Computed values

| compound | symmetry | system | theory | maximum PM-phase persistent d-shell moment [μB] | maximum equal-time d-shell moment [μB] | effective mass enhancement |
|---|---|---|---|---|---|---|
| Ni$_{3}$Sb(100) | I4/mmm, tetragonal | 3.7 Å slab | PBEsol+DMFT | 0.320 | 1.005 | 2.120 |